| Compound | Space group | Functional | Intrinsic resistivity at 300 K [μΩ cm] | measured |
|---|---|---|---|---|
| rhombohedral Sr2Pd3Ag | R-3m | r²SCAN | 13.0 | - |
| cubic Fe12CoGe3 | Pm-3m | PBEsol | 27.0 | - |
| ε-TaN | P-62m | r²SCAN | 12.0 | resistivity 128 μΩ cm (ε) |
| hexagonal LaPdPb | P-62m | r²SCAN | 53.0 | - |
| tetragonal LaNi2Si2 | I4/mmm | r²SCAN | 27.0 | - |
| tetragonal HfAu | P4/nmm | PBEsol + spin-orbit coupling | 18.0 | - |
| orthorhombic Rh3Si4 | Pnma | PBEsol | 29.0 | - |
| Hf2Si | I4/mcm | PBEsol + spin-orbit coupling | 24.0 | - |